VAl₃O₆ in C2/c; r2SCAN+U; magnetization M: 0.0 Bohr magnetons per atom
BiSbO₃ in P2₁/c, Sn substitutional on Sb (Sn_Sb); r2SCAN+rVV10, against HSE06's band edges; position of the defect's donor level below E_CBM: 1.79 eV; E_A − E_V: 1.57 eV; min(E_T − E_V, E_C − E_T) for the deepest defect level: 1.57 eV
Au₃PdMo₄C₂ in P3̄m1; DFT-r2SCAN; density: 12.63 g/cm³; decomposition energy (negative if stable): 127 meV/atom; cohesive energy E_c: 5.20 eV/atom; density of states at the Fermi level: 0.68 per eV per atom
Ga₂HgS₃Cl₂ in Amm2; r2SCAN+rVV10; E_f: -0.9 eV/atom
LiCu₇Mo₃O₂₀Cl in P1; DFT-HSE06 (remark: the magnetic order is undecided); site magnetic moment (max.): 0.75 μ_B; μ_0M_s: 0.03 T; ferromagnetic stabilization energy relative to the lowest competing magnetic order: -6.9 meV per magnetic atom
NbKrF₇ in P2₁/c; DFT-HSE06; computed E_gap: 5.5 eV
Ti₂Ge₃Si in C2, (1 3 1̄)-oriented surface; DFT-r2SCAN; E_surf: 1.4 J/m²
BiLa₇O₁₂ in Pa3̄; r2SCAN+rVV10; mean atomic volume: 18 Å3/atom
LaY₂O₄HSe in R3̄m; optB86b-vdW; computed E_gap: 2.2 eV
La3AlO6 in Cmc21; G0W0 from r2SCAN; minimum direct G0W0 band gap (r2SCAN starting point): 7.00 eV; energy of the minimum direct gap above E_g in r²SCAN-based G₀W₀: 0.15 eV
In2Te2Se in Cc; DFT-r2SCAN; high-frequency relative permittivity: 8.08
CdBe2Se3 in Fdd2, Al on Be's site; the study of a defect in HSE06 (with r2SCAN's lattice and size correction); E_A − E_VBM of the defect (HSE06): 3.00 eV; ionisation energy of the defect's deepest level with respect to the nearer band edge (HSE06): 0.34 eV; HSE06 aluminum donor ionization energy: 0.34 eV
Na3SbO in Cmc21, (110) surface; r2SCAN+rVV10; ionization potential (IP): 2.8 eV
Hf₈NiC₄S₈ in P3m1; DFT-PBEsol; mean atomic volume: 17 Å3/atom
Al₂Ca₃As₂P₂ in C2/c; derived from a search for surface states (r2SCAN); semi-local surface gap normalised to the bulk value, E_g,surf/E_g,bulk: 100 %
Ca3WO6 in P21/c, (112) surface; DFT-r2SCAN; E_surf: 1.2 J/m²
IrN₃F₃ in P2₁2₁2₁; DFT-HSE06; computed E_gap: 3.8 eV
PrSmAl2O6 in R32; DFT-r2SCAN; E_f: -3.6 eV/atom
IrGe₄As₃ in P1, (0 1 1)-oriented surface; r2SCAN+rVV10 (remark: may be polar); E_surf: 1.3 J/m²
CsNi10Sn2Te4 in P4/mmm; r2SCAN+rVV10; K_0: 39 GPa
Ba₃LiSiTe₄I₃ in P6₃, Sb substitutional on Te (Sb_Te); DFT-r2SCAN; room-temperature spectral width of the acceptor emission: 0.34 eV
NiCuH in P4/nmm, (001) surface; DFT-r2SCAN (remark: on (001), next to Ni); r2SCAN activation energy for H₂ dissociation from the gas phase: 0.52 eV; transition-state energy E_TS for dissociative adsorption of H₂ (r²SCAN): 0.52 eV; r2SCAN final-state (FS) energy of H₂ split into neighbouring adsorbates: 0.13 eV
ZnSiAs₂ (zinc silicon diarsenide) in P4̄2c; DFT-r2SCAN; E_f: -0.3 eV/atom; vs experimental value: ZnSiAs2 (I-42d): formation enthalpy = -92.9 kJ/mol
Cd₂Li₈As₂Se₃ in R3̄m; r2SCAN+rVV10; mean atomic volume: 19 Å3/atom
VTiZr₂N₄ in R3̄m; DFT-r2SCAN; shear modulus: 167 GPa; Young's modulus: 409 GPa
Be₄Zn₃O₇ in Cmc2₁; DFT-r2SCAN; optical dielectric constant calculated with r2SCAN: 3.45
HfZrO₄ (hafnium zirconate) in P2₁, (1 1 1)-oriented surface; DFT-r2SCAN (remark: may be polar); E_surf: 1.6 J/m²
Re₂W₃Ta₂Sc₂ in P3̄m1; r2SCAN+rVV10; K_0: 223 GPa
Pd₅Ti₂ in C2/c, neutral missing Ti atom (V_Ti), Ti-rich limit; DFT-r2SCAN; E_form: 2.7 eV
Ni₂CoTa in I4/mmm, (1 1 2)-oriented surface; DFT-r2SCAN; E_surf: 2.5 J/m²
W2Cu in I4/mcm; DFT-r2SCAN; magnetization M: 0.0 Bohr magnetons per atom
Ti₃O₃N₂ in Cmcm; DFT-HSE06; mean atomic volume: 11 Å3/atom